{"compound": "TiN", "space_group": "No. 225", "system": "atomic carbon adsorbed on the (100) surface, unreconstructed, with the step along [010], on the vicinal (501) surface with terraces 10.5 Å wide, one C per 8.4 Å of step, with C in the terrace's middle, bonded to 1 N of the terrace and 1 Ti of the terrace", "method": "PBEsol", "remark": "not checked against measurements; the surface rearranges with the guest at the step, so a lower structure may exist", "E − E(most stable terrace site) [eV]": 0.02}
{"compound": "Cu", "space_group": "Fm-3m", "system": "adsorbed atomic Br on the (111) surface, unreconstructed, with the A step (close-packed, with a square microfacet), on the vicinal (557) surface with terraces 12.4 Å wide, one Br per 7.6 Å of step, with Br in the terrace's middle, in an hcp hollow, bonded to 3 Cu of the terrace", "method": "PBEsol", "remark": "not checked against measurements", "E − E(most stable terrace site) [eV]": 0.04}